Computed values

rhombohedral ordered Cu3NbTe3.75S0.25 in R3m
functional: HSEsol
cell volume per atom: 25 Å³ per atom

CrMnPt6 in P4/mmm
functional: DFT-r2SCAN
cell volume per atom: 15 Å³ per atom

triclinic WLi4O5 in P-1
functional: DFT-HSE06
cell volume per atom: 9 Å³ per atom

rhombohedral Hf4ScN5 in R-3m
functional: DFT-r2SCAN
cell volume per atom: 12 Å³ per atom